* CoCrP2 (Pmc21): GGA-PBEsol calculated band gap 0.00 eV
* Rb2ThPbS4 (P2/m), neutral Th vacancy, 32-atom cell: DD-r2SCANH (remark: doubtful) calculated widest DOS gap near the Fermi level EF 1.998 eV